α-quartz SiO2(0001) with 9.7 geminal silanols per nm², etch step (*O)Si(OH)3 + H2O(g) → *OH + Si(OH)4(g) (H2O breaking the last Si-O back bond; once the site has reacted with 1 H2O), 1.44 nm² cell | RPBE//r2SCAN+rVV10 (remark: not checked against measurements; a better way to the gas may need less) | energy required to desorb the volatile reaction product 0.38 eV